Simulation summary

HSE06 run on PdLa (space group Cmcm) (remark: not checked against measurements) finished: Sharvin conductance per unit area through the (111) plane = 0.628 ×10¹⁵ S/m², ballistic conductance per area, mean over all planes = 0.581 ×10¹⁵ S/m²
PBEsol run on LuB2C2 (space group P4/mbm), r2SCAN-relaxed structure finished: Sharvin conductance per unit area through the (001) plane = 0.554 ×10¹⁵ S/m², Sharvin conductance per unit area through the (100) plane = 0.491 ×10¹⁵ S/m², Sharvin conductance per unit area through the (110) plane = 0.494 ×10¹⁵ S/m², Sharvin conductance per unit area through the (101) plane = 0.509 ×10¹⁵ S/m², Sharvin conductance per unit area through the (111) plane = 0.506 ×10¹⁵ S/m²
PBEsol run on InAuCa (space group Pnma), r²SCAN geometry, b < a < c setting finished: Sharvin conductance per unit area through the (001) plane = 0.373 ×10¹⁵ S/m², Sharvin conductance per unit area through the (100) plane = 0.301 ×10¹⁵ S/m², Sharvin conductance per unit area through the (010) plane = 0.409 ×10¹⁵ S/m², Sharvin conductance per unit area through the (110) plane = 0.389 ×10¹⁵ S/m², Sharvin conductance per unit area through the (101) plane = 0.353 ×10¹⁵ S/m², Sharvin conductance per unit area through the (011) plane = 0.409 ×10¹⁵ S/m²
r2SCAN + spin-orbit coupling run on CsC8 (space group P6/mmm), r2SCAN-relaxed structure finished: Sharvin conductance per unit area through the (0001) plane = 0.0827 ×10¹⁵ S/m², Sharvin conductance per unit area through the (10-10) plane = 0.412 ×10¹⁵ S/m², Sharvin conductance per unit area through the (11-20) plane = 0.428 ×10¹⁵ S/m², Sharvin conductance per unit area through the (10-11) plane = 0.342 ×10¹⁵ S/m²
r2SCAN + spin-orbit coupling run on HgPd5P (space group P4/mmm), r2SCAN-relaxed structure finished: Sharvin conductance per unit area through the (001) plane = 0.559 ×10¹⁵ S/m², Sharvin conductance per unit area through the (100) plane = 0.496 ×10¹⁵ S/m², Sharvin conductance per unit area through the (110) plane = 0.537 ×10¹⁵ S/m², Sharvin conductance per unit area through the (101) plane = 0.530 ×10¹⁵ S/m², Sharvin conductance per unit area through the (111) plane = 0.537 ×10¹⁵ S/m²
LAK run on cubic Laves phase Ir2Lu, r2SCAN-relaxed structure finished: Sharvin conductance per unit area through the (001) plane = 0.358 ×10¹⁵ S/m², Sharvin conductance per unit area through the (110) plane = 0.341 ×10¹⁵ S/m², Sharvin conductance per unit area through the (111) plane = 0.343 ×10¹⁵ S/m²
HSE06 run on Rh5Sr2B4 (space group Fmmm), structure optimized with r2SCAN, axes chosen so that c > b > a finished: Sharvin conductance per unit area through the (111) plane = 0.365 ×10¹⁵ S/m²
r2SCAN run on ScNi2Ga (space group Fm-3m), r2SCAN structure finished: Sharvin conductance per unit area through the (001) plane = 0.759 ×10¹⁵ S/m², Sharvin conductance per unit area through the (110) plane = 0.866 ×10¹⁵ S/m², Sharvin conductance per unit area through the (111) plane = 0.935 ×10¹⁵ S/m²
LAK run on Ca2Pd3Ge (space group R-3m), r2SCAN structure finished: Sharvin conductance per unit area through the (0001) plane = 0.372 ×10¹⁵ S/m², Sharvin conductance per unit area through the (10-10) plane = 0.250 ×10¹⁵ S/m², Sharvin conductance per unit area through the (11-20) plane = 0.251 ×10¹⁵ S/m², Sharvin conductance per unit area through the (10-11) plane = 0.265 ×10¹⁵ S/m²
r2SCAN run on Sn4Sr (space group Cmcm), r2SCAN-relaxed structure, a < c < b finished: Sharvin conductance per unit area through the (111) plane = 0.554 ×10¹⁵ S/m²
PBEsol run on B2 YRh (space group Pm-3m), r2SCAN structure finished: Sharvin conductance per unit area through the (001) plane = 0.467 ×10¹⁵ S/m², Sharvin conductance per unit area through the (110) plane = 0.503 ×10¹⁵ S/m², Sharvin conductance per unit area through the (111) plane = 0.517 ×10¹⁵ S/m²
RPBE run on Ag5Ba (space group P6/mmm) (remark: not checked against measurements) finished: Sharvin conductance per unit area through the (0001) plane = 0.677 ×10¹⁵ S/m², Sharvin conductance per unit area through the (10-10) plane = 0.380 ×10¹⁵ S/m², Sharvin conductance per unit area through the (11-20) plane = 0.400 ×10¹⁵ S/m², Sharvin conductance per unit area through the (10-11) plane = 0.581 ×10¹⁵ S/m², ballistic conductance per area, mean over all planes = 0.503 ×10¹⁵ S/m²
r2SCAN + spin-orbit coupling run on antiperovskite InY3C, r2SCAN-relaxed structure (remark: its Fermi surface is small, so slight doping could change this greatly) finished: Sharvin conductance per unit area through the (001) plane = 0.0265 ×10¹⁵ S/m², Sharvin conductance per unit area through the (110) plane = 0.0243 ×10¹⁵ S/m², Sharvin conductance per unit area through the (111) plane = 0.0249 ×10¹⁵ S/m²
HSE06 run on Nb2CS MAX phase (space group P63/mmc), r2SCAN structure finished: Sharvin conductance per unit area through the (0001) plane = 0.319 ×10¹⁵ S/m², Sharvin conductance per unit area through the (10-10) plane = 0.734 ×10¹⁵ S/m², Sharvin conductance per unit area through the (11-20) plane = 0.723 ×10¹⁵ S/m², Sharvin conductance per unit area through the (10-11) plane = 0.721 ×10¹⁵ S/m²
LAK run on Ca3Au (space group Pnma), r2SCAN structure, axes c < a < b finished: Sharvin conductance per unit area through the (001) plane = 0.342 ×10¹⁵ S/m², Sharvin conductance per unit area through the (100) plane = 0.319 ×10¹⁵ S/m², Sharvin conductance per unit area through the (010) plane = 0.372 ×10¹⁵ S/m², Sharvin conductance per unit area through the (110) plane = 0.354 ×10¹⁵ S/m², Sharvin conductance per unit area through the (101) plane = 0.320 ×10¹⁵ S/m², Sharvin conductance per unit area through the (011) plane = 0.362 ×10¹⁵ S/m²
HSE06 run on GaCaN (space group P4/nmm), r2SCAN-relaxed structure finished: Sharvin conductance per unit area through the (001) plane = 0.114 ×10¹⁵ S/m², Sharvin conductance per unit area through the (100) plane = 0.356 ×10¹⁵ S/m², Sharvin conductance per unit area through the (110) plane = 0.367 ×10¹⁵ S/m², Sharvin conductance per unit area through the (101) plane = 0.324 ×10¹⁵ S/m², Sharvin conductance per unit area through the (111) plane = 0.350 ×10¹⁵ S/m²
HSE06 run on D022 Ga3Ta, r2SCAN-relaxed structure finished: Sharvin conductance per unit area through the (001) plane = 0.142 ×10¹⁵ S/m², Sharvin conductance per unit area through the (100) plane = 0.141 ×10¹⁵ S/m², Sharvin conductance per unit area through the (110) plane = 0.138 ×10¹⁵ S/m², Sharvin conductance per unit area through the (101) plane = 0.144 ×10¹⁵ S/m², Sharvin conductance per unit area through the (111) plane = 0.140 ×10¹⁵ S/m²
HSE06 run on PtSrGe (space group P213), r2SCAN-relaxed structure finished: Sharvin conductance per unit area through the (001) plane = 0.169 ×10¹⁵ S/m², Sharvin conductance per unit area through the (110) plane = 0.181 ×10¹⁵ S/m², Sharvin conductance per unit area through the (111) plane = 0.188 ×10¹⁵ S/m²
LAK run on BiSnK2 (space group Pbcm), structure optimized with r2SCAN, axes chosen so that b > a > c (remark: without dispersion, so weakly bound layers or chains may lie too far apart) finished: Sharvin conductance per unit area through the (001) plane = 0.170 ×10¹⁵ S/m², Sharvin conductance per unit area through the (100) plane = 0.0257 ×10¹⁵ S/m², Sharvin conductance per unit area through the (010) plane = 0.0271 ×10¹⁵ S/m², Sharvin conductance per unit area through the (110) plane = 0.0282 ×10¹⁵ S/m², Sharvin conductance per unit area through the (101) plane = 0.127 ×10¹⁵ S/m², Sharvin conductance per unit area through the (011) plane = 0.155 ×10¹⁵ S/m²
LAK run on Pt5AgSi (space group P4/mmm) (remark: not checked against measurements) finished: Sharvin conductance per unit area through the (001) plane = 0.879 ×10¹⁵ S/m², Sharvin conductance per unit area through the (100) plane = 0.851 ×10¹⁵ S/m², Sharvin conductance per unit area through the (110) plane = 0.844 ×10¹⁵ S/m², Sharvin conductance per unit area through the (101) plane = 0.896 ×10¹⁵ S/m², Sharvin conductance per unit area through the (111) plane = 0.852 ×10¹⁵ S/m², ballistic conductance per area, mean over all planes = 0.882 ×10¹⁵ S/m²
PBEsol run on Cu4Lu3Ge4 (space group Immm), structure optimized with r2SCAN, axes chosen so that c > b > a finished: Sharvin conductance per unit area through the (001) plane = 0.200 ×10¹⁵ S/m², Sharvin conductance per unit area through the (100) plane = 0.318 ×10¹⁵ S/m², Sharvin conductance per unit area through the (010) plane = 0.234 ×10¹⁵ S/m², Sharvin conductance per unit area through the (110) plane = 0.311 ×10¹⁵ S/m², Sharvin conductance per unit area through the (101) plane = 0.312 ×10¹⁵ S/m², Sharvin conductance per unit area through the (011) plane = 0.239 ×10¹⁵ S/m²
LAK run on ZnPdY (space group P-62m), r2SCAN-relaxed structure finished: Sharvin conductance per unit area through the (0001) plane = 0.647 ×10¹⁵ S/m², Sharvin conductance per unit area through the (10-10) plane = 0.382 ×10¹⁵ S/m², Sharvin conductance per unit area through the (11-20) plane = 0.375 ×10¹⁵ S/m², Sharvin conductance per unit area through the (10-11) plane = 0.626 ×10¹⁵ S/m²
PBEsol run on LuCoGe2 (space group Cmcm), r2SCAN structure, axes a < c < b finished: Sharvin conductance per unit area through the (001) plane = 0.746 ×10¹⁵ S/m², Sharvin conductance per unit area through the (100) plane = 0.626 ×10¹⁵ S/m², Sharvin conductance per unit area through the (010) plane = 0.316 ×10¹⁵ S/m², Sharvin conductance per unit area through the (110) plane = 0.616 ×10¹⁵ S/m², Sharvin conductance per unit area through the (101) plane = 0.707 ×10¹⁵ S/m², Sharvin conductance per unit area through the (011) plane = 0.730 ×10¹⁵ S/m²
PBEsol run on Ti2AlN (space group P63/mmc), r2SCAN structure finished: Sharvin conductance per unit area through the (0001) plane = 0.473 ×10¹⁵ S/m², Sharvin conductance per unit area through the (10-10) plane = 0.497 ×10¹⁵ S/m², Sharvin conductance per unit area through the (11-20) plane = 0.498 ×10¹⁵ S/m², Sharvin conductance per unit area through the (10-11) plane = 0.510 ×10¹⁵ S/m²